Computed values

At the r2SCAN+U level, SrCa7Mn5Ti3O23 (space group #1) shows a states at the Fermi level per eV per atom of its element (Sr 4d) of 0.002, a states at the Fermi level per eV per atom of its element (Ca 3d) of 0.002, a states at the Fermi level per eV per atom of its element (Mn 3d) of 0.19, a states at the Fermi level per eV per atom of its element (Ti 3d) of 0.006 and a states at the Fermi level per eV per atom of its element (O 2p) of 0.027.
At the DFT-HSE06 level, C18H15Br2NO2 (space group #7) shows a calculated least direct gap of 3.12 eV and a calculated band gap with spin-orbit coupling of 3.05 eV.
At the r2SCAN+rVV10 shifted to the HSE06 gap level, C14H12CdN4O5S2 (space group #15) shows a refractive index at long wavelengths of 1.80, an electronic permittivity of 3.22, a refractive index at 589 nm of 1.85, a birefringence at long wavelengths of 0.373, a birefringence at 589 nm of 0.409 and a Abbe number of 21.
At the DFT-r2SCAN level, Sr2LaPt9 (space group R-3m) shows a states at the Fermi level of 0.61 per eV per atom.